DFT results

[PET-OMat-S (machine-learned potential)] Al₄As₃InN₂ in R3m: min. optical phonon freq. at Γ (imag. as negative) = 44.28 cm⁻¹